interstitial H in amorphous In-Sn oxide (In:Sn = 5:1), mean over 4 sites with 1 In + 1 Sn around the site | HSE06 (remark: a learned potential made the glass; probably too shallow; leaves out levels buried in the valence band) | occupied Kohn-Sham level of H relative to the CBM, charge state -1: -1.41 eV